When hexagonal PbCdSe2 (space group P-6m2) is calculated with PBE+D3(BJ), the density is 5.933 g/cm³, the average nearest-neighbor distance ⟨dNN⟩ is 2.700 angstrom, the a-axis length is 4.313 angstrom, the c lattice constant is 16.59 angstrom and the mean bond length between the Se site and its 3 nearest neighbours is 2.700 angstrom.
We ran WC on CsBr (space group Fm-3m) (on the lattice of CsCl) and found that its calculated direct band gap is 4.703 eV. When unstrained CsBr (Pm-3m) is measured, the band gap is 7.3 eV.